Calculations on a neutral As vacancy (next to 2 La and 4 Y) in LaY3As4 (Cmmm) (48-atom cell) with LDA yield a density of states within about 0.4 eV of the Fermi level of 0.200 states/eV per atom. Calculations on a neutral vacant Mo site in MoMnIr2 (#123) (32-site supercell) with r²SCAN (remark: doubtful) yield a density of states within about 0.4 eV of the Fermi level of 0.693 states/eV per atom, a spin polarisation near the Fermi level of -16.76 %, a net spin moment of the cell of 14.47 μB and a largest spin moment on one atom of 3.037 μB. Calculations on Ga at the In position in Ti5In3 (#193) (1 out of 12) with LDA yield a density of states within about 0.4 eV of the Fermi level of 1.211 states/eV per atom. Calculations on Al at the Ga position in BaPd3Ga2 (#191) (1 out of 12) with HSE yield a density of states within about 0.4 eV of the Fermi level of 0.247 states/eV per atom. Calculations on Cu2HgSnSe2Te2 (#42) with r²SCAN yield a density of states within about 0.4 eV of the Fermi level of 0.145 states/eV per atom. Calculations on La2CoCuC (#123) with SOGGA11 yield a density of states within about 0.4 eV of the Fermi level of 0.609 states/eV per atom. With HSEsol, we obtain for Pd3Ni5Ge4 (#6) a density of states within about 0.4 eV of the Fermi level of 0.326 states/eV per atom. Calculations on AgAl (#59) with v2-sregTM yield a density of states within about 0.4 eV of the Fermi level of 0.250 states/eV per atom. With r²SCAN, we obtain for a neutral Ag interstitial in ReAgF6 (#148) (32-site supercell) a density of states within about 0.4 eV of the Fermi level of 0.390 states/eV per atom, a spin polarisation near the Fermi level of 99.98 %, a net spin moment of the cell of 9 μB and a largest spin moment on one atom of 2.010 μB. With HISS, we obtain for TaNbCAs (#164) a density of states within about 0.4 eV of the Fermi level of 0.246 states/eV per atom. With r²SCAN, we obtain for Sc at the Hf position (site 2 of 3) in Hf5Ru6Sn (#71) (20% Sc doping) a density of states within about 0.4 eV of the Fermi level of 0.293 states/eV per atom. With HSE, we obtain for Cu2ZnAlTe4 (I-42m) a density of states within about 0.4 eV of the Fermi level of 0.382 states/eV per atom.